Fe2CoNi3 (Cmmm) by HSE06 -> average DOS within approximately ±0.2 eV of the Fermi level 0.253 states/eV per atom, spin polarization around the Fermi energy -23.96 %, maximum atom-resolved spin moment 3.324 μB
ordered Sb2S1.5Te1.5 (P2/m, monoclinic), 2D slab, 3 layers thick by HSE06+D3(BJ) (remark: doubtful: the cells may differ in a second way, such as a distortion that only some of them made, so their differences needn't come from the stated change) -> electron affinity (EA) 4.77 eV
BaMg2AuAg (I4mm), (100) surface, 6.7 Å film by mBEEF -> average DOS within approximately ±0.2 eV of the Fermi level 0.451 states/eV per atom
CuNiSi2Y (I-4m2, tetragonal), (100) surface, 5.9 Å slab by PBEsol -> average DOS within approximately ±0.2 eV of the Fermi level 0.676 states/eV per atom
NbRh7 (Fm-3m, cubic), neutral Nb_Rh defect (next to 12 Rh), periodic cell with 32 atoms by r2SCAN+rVV10+SOC -> average DOS within approximately ±0.4 eV of the Fermi level 0.957 states/eV per atom
Pd2CuAs (Fm-3m) by rev-vdW-DF2 -> average DOS within approximately ±0.4 eV of the Fermi level 0.429 states/eV per atom
A15 PtTi3, Si_Pt defect, 1 in every 8 substituted by PET-OMAD-S (machine-learned potential) -> substitution energy 0.66 eV
La2PdAl6, (10-10) film, about 10 Å thick (on the ordered crystal's own axes), with In for the outermost Al by MS0 -> average DOS within approximately ±0.2 eV of the Fermi level 0.426 states/eV per atom
GaNi2V (I4/mmm, tetragonal), (100) surface, 3.9 Å slab by LDA -> work function φ 4.96 eV
NiAs-type AlAs (P63/mmc), Ni substituting for Al, 1 in 18 by HSE06 -> average DOS within approximately ±0.4 eV of the Fermi level 0.177 states/eV per atom
F5Li2MoO (Cm, monoclinic), neutral Mo_Li defect, periodic cell with 27 atoms by CAM-B3LYP -> calculated HOMO-LUMO energy gap ΔEHL 3.549 eV, net spin magnetization integrated over the cell 6 μB
Ca2Sr5 (C2/m, monoclinic), (001) surface, 9.1 Å slab by MGGAC -> work function φ 2.41 eV